Calculated properties

At the HSE level, the potassium strontium antimonide KSrSb [P63/mmc, no. 194] shows a theoretical Eg^dir of 1.071 eV and an orientationally averaged effective hole mass (harmonic average) of 0.179 mₑ.

According to rMS-RPBEl, the (110) surface of Mg2ZrRh [P4mm] (4.6 Å film) (remark: doubtful: it includes the strain energy of another functional's geometry) has a surface energy σ of 1.14 J/m².

According to r²SCAN, a neutral chlorine vacancy defect (Vac(Cl)) (2-fold site) in potassium magnesium chloride KMgCl3 [P4/mbm, no. 127] (cell size N_atoms = 40) has a theoretical max. energy gap near EF of 4.003 eV and a theoretical E_LUMO − E_HOMO of 0.889 eV.

According to r²SCAN, the (100) surface of CdHgSSe [Pmn21] (8.5 Å film) has a surface energy σ of 0.25 J/m².

At the GGA-PBEsol level, silver substituting for zinc (Ag(Zn)) in TiAuZnGa intermetallic [Pmmm, no. 47] (1/8 substitution) shows an average DOS within approximately ±0.4 eV of the Fermi level of 0.626 states/eV per atom.

At the optB88-vdW level, TiSiC2 [P-4m2] shows a theoretical max. energy gap near EF of 0.433 eV and a theoretical E_LUMO − E_HOMO of 0.433 eV.

At the PET-MAD-S 1.6 (machine-learned potential) level, TiPd2In intermetallic [P63/mmc, no. 194] shows a minimum optical phonon frequency ω_min at the Γ point (imaginary modes negative) of 61.72 cm^-1.

At the GGA-PBEsol level, BaAgSbSe3 (110) [P21/m, no. 11] (11.3 Å slab) shows an electron affinity χ of 3.18 eV.

At the PET-OMat-S (machine-learned potential) level, SrCaMg4Ag2 intermetallic [Pmm2, no. 25] shows a bulk modulus B of 34 GPa.

At the GGA-PBEsol level, Ag2Al3 intermetallic [R-3m, no. 166] shows an average DOS within approximately ±0.2 eV of the Fermi level of 0.336 states/eV per atom.

According to optPBE-vdW, the (010) facet of francium copper arsenide FrCuAs [C2/m, no. 12] (8.3 Å slab) has an average DOS within approximately ±0.2 eV of the Fermi level of 1.011 states/eV per atom.

At the HSE level, Zn3S2Te (010) [Imm2, no. 44] (11.9 Å slab) shows a theoretical Eg^dir of 2.246 eV.

At the MACE-MPA-0 (machine-learned potential) level, Ir3Co11 intermetallic [P-6m2, no. 187] shows a G_VRH of 114.7 GPa, a Young's modulus E in the Hill approximation of 296.9 GPa, an elastic constant C11 of 447.7 GPa, an elastic constant C12 of 183.1 GPa, an elastic constant C13 of 130.1 GPa and an elastic constant C33 of 397.0 GPa.

According to r²SCAN, the zirconium molybdenum germanide Zr2MoGe2 [P4/mbm, no. 127] (remark: doubtful) has an elastic constant C11 of 202.4 GPa and an elastic constant C12 of 206.5 GPa.

At the r²SCAN+SOC level, copper substituting for silicon (Cu(Si)) in barium gallium silicide Ba3Ga4Si2 [C2/m, no. 12] (1/6 substitution) shows an average DOS within approximately ±0.4 eV of the Fermi level of 0.483 states/eV per atom.

At the r²SCAN+rVV10 level, the lutetium scandium oxide LuScO3 [Pnma, no. 62] shows a formation energy per atom of -3.90 eV atom⁻¹.